the (001) MgMnF4 surface (No. 15) (5.5 Å film) was studied in r2SCAN+rVV10, where its calculated electronic band gap equals 3.34 eV. Within DFT-HSE06, ordered AlP0.6As0.4 (No. 8) is found to have a calculated electronic band gap of 2.12 eV.